Computed values

| Formula | Symmetry | Theory | Result |
|---|---|---|---|
| C₃H₃F₃N₄ | #14 | r²SCAN+rVV10 | hole effective mass along [001] 7.3 m_e; hole effective mass along the b axis 7.4 m_e |
| NiRh₃B₃ | #148 | r²SCAN | ⟨V_Bader⟩(Ni) 9.6 Å3; ⟨V_Bader⟩(Rh) 14.2 Å3; ⟨V_Bader⟩(B) 6.7 Å3 |